Crystal  Space group  Method  Mean atomic volume [A^3/atom]
SnGe2Si3N8  R-3m  PET-OMat-S+D3(BJ) (machine-learned potential)  9.6
monoclinic CaBa₂B₂Se₆  C2/m  SevenNet-l3i5+D3(BJ) (machine-learned potential)  27.1